First-principles data

Within transition-state theory on r2SCAN+rVV10, the reaction Ru(tmm)(CO)3 → Ru(tmm)(CO)2* + CO* (Ru(tmm)(CO)3 = tricarbonyl(trimethylenemethane)ruthenium) at a full inhibitor layer of butanoic acid (bound by nPrCOOH → C4H7O2* + ½ H2; 5.6 per nm²), less one molecule per cell, on TiN(100) (clean surface) (1.78 nm² surface unit cell, gas-phase pressure of 10 Pa) (remark: not checked against measurements; a higher saddle may lie on the way; from a constrained structure, not a true saddle; with estimated vibrations) is found to have a decadic logarithm of the reaction probability per incident molecule at 250 °C of -26.3. The reaction [C2H5S]* + Ru(EtCp)2 → EtCp* + [C2H5S]Ru(EtCp) (Ru(EtCp)2 = bis(ethylcyclopentadienyl)ruthenium) at a full inhibitor layer of ethanethiol (bound by EtSH → C2H5S* + ½ H2; 6.1 per nm²) on bare Cu(111) (1.48 nm² cell, gas at 10 Pa) was studied in transition-state theory on rev-vdW-DF2//r2SCAN+rVV10 (remark: not checked against measurements; a higher saddle may lie on the way; a surface atom is drawn up, over an unknown barrier; an inhibitor lifts off the surface, over an unknown barrier; from a constrained structure, not a true saddle; with estimated vibrations), where its decadic logarithm of the reaction probability per incident molecule at 250 °C equals -38.1. Within transition-state theory on HSE06-D3(BJ)//r2SCAN+rVV10, the reaction O-H* + Hf(NEtMe)4 → O-Hf(NEtMe)3* + HNEtMe (Hf(NEtMe)4 = tetrakis(ethylmethylamido)hafnium) on OH-terminated amorphous HfO2 (6.7 OH nm⁻²) (1.19 nm² surface unit cell, gas-phase pressure of 10 Pa) (remark: r2SCAN+rVV10 missed its lab check on sticking probabilities; an upper limit; one patch of a glass that a learned potential made) is found to have a decadic logarithm of the reaction probability per incident molecule at 250 °C of 0.0. Within transition-state theory on optB88-vdW//r2SCAN+rVV10, the reaction C11H19O2* + H2O → Hthd + OH* at a full inhibitor layer of 2,2,6,6-tetramethyl-3,5-heptanedione (enol) (bound by Hthd + NH2* → C11H19O2* + NH3; 1.7 per nm²) on amorphous Si3N4 with 4.3×10¹⁴ cm⁻² NH2 and 4.3×10¹⁴ cm⁻² NH (1.16 nm² surface unit cell, gas-phase pressure of 10 Pa) (remark: r2SCAN+rVV10 missed its lab check on layers' densities and losses; its edge-sharing tetrahedra may be unusually reactive; one patch of a glass that a learned potential made; the slab has a lower form) is found to have a decadic logarithm of the reaction probability per incident molecule at 250 °C of -10.7. Within transition-state theory on rev-vdW-DF2//r2SCAN+rVV10, the reaction [C4H11O3Si]H* + MoCl5 → [C4H11O3Si]MoCl4* + HCl at a full inhibitor layer of butyltrihydroxysilane (bound by Si(nBu)(OH)3 → SiC4H11O3* + ½ H2; 5.2 per nm²) on clean Mo(110) (1.54 nm² surface unit cell, gas-phase pressure of 10 Pa) (remark: not checked against measurements; an unconfirmed saddle; each molecule is taken to wait as the bound ion; the reference layer relaxed to a lower form; with estimated vibrations) is found to have a decadic logarithm of the reaction probability per incident molecule at 400 °C of -8.2. The reaction MoF6 → MoF6* (in which the surface's Si-Ge bond parts) on Si0.5Ge0.5(100) terminated with OH on the Si atom and H on the Ge atom of every dimer, on alternate sides of the row (1.22 nm² surface unit cell, gas-phase pressure of 10 Pa) was studied in transition-state theory on optB88-vdW//r2SCAN+rVV10 (remark: r2SCAN+rVV10 missed its lab check on sticking probabilities; a spin crossing wasn't calculated; its electronic state is in doubt; one random arrangement of the alloy; the path was followed in a higher electronic state; with estimated vibrations), where its decadic logarithm of the reaction probability per incident molecule at 250 °C equals -0.7. The reaction TiBr4 → TiBr3* + Br* at a full inhibitor layer of aniline (bound by aniline → C6H6N* + ½ H2; 1.9 per nm²), less one molecule per cell, on clean Ru(0001) (1.57 nm² surface unit cell, gas-phase pressure of 10 Pa) was studied in transition-state theory on optB88-vdW//r2SCAN+rVV10 (remark: not checked against measurements; from a constrained structure, not a true saddle; with estimated vibrations), where its decadic logarithm of the reaction probability per incident molecule at 400 °C equals 0.0. Within transition-state theory on ωB97M-V//r2SCAN+rVV10, the reaction O-H* + Ni(dmap)2 → O-Ni(dmap)* + Hdmap (Ni(dmap)2 = bis(1-dimethylamino-2-propoxo)nickel) at a full inhibitor layer of (dimethylamino)trimethylsilane (bound by SiMe3(NMe2) + H* → SiC3H9* + C2H7N; 2.8 per nm²), less one molecule per cell, on OH-terminated amorphous SiO2 (4.1 OH nm⁻²) (1.45 nm² surface unit cell, gas-phase pressure of 10 Pa) (remark: not checked against measurements; no saddle was found; one patch of a glass that a learned potential made; the products lie above the transition state; the slab has a lower form; with estimated vibrations) is found to have a decadic logarithm of the reaction probability per incident molecule at 250 °C of -4.3. The reaction [C6H5FN]* + MoCl5 → Cl* + [C6H5FN]MoCl4 at a full inhibitor layer of FC6H4NH2 (bound by FC6H4NH2 + OH* → C6H5NF* + H2O; 3.6 per nm²) on amorphous Al2O3 with 7.2 OH per nm² (1.11 nm² cell, gas at 10 Pa) was studied in transition-state theory on r2SCAN+rVV10 (remark: not checked against measurements; from a constrained structure, not a true saddle; one patch of a glass that a learned potential made; the constraint may raise the top; the slab has a lower form; with estimated vibrations), where its decadic logarithm of the reaction probability per incident molecule at 400 °C equals -10.7. Within transition-state theory on rev-vdW-DF2//r2SCAN+rVV10, the reaction [C6H6N]* + MoCl5 → Cl* + [C6H6N]MoCl4 at a full inhibitor layer of aniline (bound by aniline + OH* → C6H6N* + H2O; 3.3 per nm²) on hydroxylated (0001) surface of hexagonal La2O3 with 10.0 OH groups per nm² (1.20 nm² surface unit cell, gas-phase pressure of 10 Pa) (remark: not checked against measurements; from a constrained structure, not a true saddle; the constraint may raise the top; the slab has a lower form; the surface has many forms, and lower ones may exist; with estimated vibrations) is found to have a decadic logarithm of the reaction probability per incident molecule at 400 °C of -2.9.